Calculated properties

[HSE06] 2H-AlN, Cr_Al, net magnetization 2 μB (q = +1), 3 μB (q = 0): donor level (1+/0) above Ev = 2.48 eV, donor ionization energy (1+/0) = 3.11 eV
[r2SCAN+rVV10 on r2SCAN geometries] one excess La atom in hydrogenated a-SiCN at 21 at.% H, energetically preferred site of each cell, arithmetic mean over cells (remark: not checked against measurements; the glass is a bond-switching model; the guest binds to a flaw of the glass in some cells; inside a band): transition level (3+/1+) above Ev = -0.09 eV
[HSE06-D3(BJ)//r2SCAN+rVV10] otherwise H-terminated Ge(001)-(2×1), reaction Si3H8(g) → Si2H5* + SiH3* (dissociative adsorption; Si2H5 goes to the Ge atom and SiH3 to the Sn atom) at the two atoms of one dimer (bare Ge and bare Sn), A = 2.56 nm² per surface cell (remark: not checked against measurements; one fragment hasn't reached its own site; other bonds change too): energy of reaction, from isolated reactants to product = -0.83 eV
[r2SCAN+rVV10] initially bare rutile SnO2(110), after adsorbing 2.3 HBr per nm², 1.29 nm² cell (remark: from a provisional projection; sensitive to the slab's thickness): average Sn-O back-bond ICOHP before surface modification (bonds that stay intact, surface Sn that receives 1 added Br) = -5.00 eV, final-state average ICOHP of the unbroken back bonds to O of surface Sn atoms having 1 added Br neighbours = -4.33 eV
[HSE06] diamond cubic Si (Fd-3m), Au_Si-Cr_i associate, charge +1, spin 1, about C3v symmetry, nucleus: Si with 4 Si at 2.34 to 2.35 Å, 4.82 Å from the atom with the most spin, mean of 3 alike (remark: may be spin-contaminated): Voronoi atomic spin population ρ = -0.016 electrons, net s-electron spin within the atom's projector augmented-wave sphere = 0.001 electrons, p-orbital spin population in the atom's PAW sphere = -0.011 electrons
[r2SCAN on r2SCAN+rVV10 geometries] substrate-free ZrO2 film 6 cation layers thick, cut parallel to the (010) plane of the monoclinic P21/c crystal, after adsorption of 2 H2O per 27 Å² on each of the two surfaces (remark: not checked against measurements; sensitive to the arrangement of H): absolute vacuum-level difference between the two surfaces = 0.00 eV
[LDA] HfO2:(Ca,Nb) in the polar Pca2₁ phase, on 6.25% and 12.5% of cation sites respectively, stress-free boundary conditions, one quasirandom Hf26Nb4Ca2O64 simulation cell, whole-cell polarization switching that swaps polar and spacer layers (remark: not checked against measurements): E_reversed − E_initial (dopants fixed in place) = 4.6 meV per formula unit, spontaneous polarization Ps (half the switched charge along c) = 55.9 μC/cm2
[r2SCAN ΔSCF on r2SCAN+rVV10 geometries] clean bixbyite In2O3(111) surface, Si atom (in ClH2Si; bonded to 2 H and Cl, and to O of the surface) of reacted SiH2Cl2 (split into ClH2Si (on O) and Cl (on In)), surface coverage 0.56 nm⁻² (remark: not checked against measurements; other products may be lower): chemical shift of the silicon 2p3/2 binding energy relative to Si with 2 H and 2 Cl neighbours in SiH2Cl2 vapour = -1.14 eV, Si 2p3/2 core-level shift excluding final-state screening (vs. Si coordinated to 2 H and 2 Cl in SiH2Cl2 gas) = 0.00 eV, Si 2p3/2 binding energy shift due to final-state effects (reference: Si attached to 2 H and 2 Cl in an isolated SiH2Cl2 molecule) = -1.14 eV
[r2SCAN] hexagonal La2O3, Zr_La-H_i associate, charge state 0, at the O site coordinated by 4 La at 2.37–2.45 Å: net Bader charge of one lanthanum atom located 3.4 Å from the centre of the defect = 2.06 e, net Bader charge of one oxygen atom located 3.5 Å from the centre of the defect = -1.42 e, net Bader charge of one oxygen atom located 3.6 Å from the centre of the defect = -1.42 e, net Bader charge of one lanthanum atom located 4.3 Å from the centre of the defect = 2.08 e, net Bader charge of one oxygen atom located 4.4 Å from the centre of the defect = -1.42 e, net Bader charge of one lanthanum atom located 4.4 Å from the centre of the defect = 2.09 e
[rev-vdW-DF2] cyclo[C(CH3)CH(O)CHCHCH]* → (MeCp)* + O* on the Ir(100) surface (remark: not checked against measurements): reaction energy E_rxn, non-interacting separate adsorbates = -0.75 eV
[r2SCAN on r2SCAN+rVV10 geometries] hydrogenated amorphous carbon (a-C:H) with 36% H (modelled as C96H54), reaction C=C + HBr → C(Br)-CH of one molecule with one C=C bond, at one 1.32 Å bond picked as typical, with the attacked C bonded to 3 C, and the double bond's other C to 3 C at angles of 116° and 126° to the bond (remark: barely checked against measurements; the glass is a bond-switching model; probably about 0.2 eV too low, to judge by coupled cluster on molecules): relative TS energy ΔETS (w.r.t. the gas-phase reactant and guest-free glass) = 2.29 eV
[DLPNO-CCSD(T)/CBS//B3LYP-D4 plus ωB97M-V/SMD solvation] aqueous cleavage of the Si-H bond of SiF3-H by F⁻ with NH4⁺, 1 M pre-complexed etchant, +3 explicit H2O, associative route, alternative to the lowest route found (remark: this method missed its lab check; rough, as a constrained structure stands in for a saddle): Gibbs free energy barrier at 25 °C (largest rise from the reactants or any preceding minimum) = 80.7 kJ/mol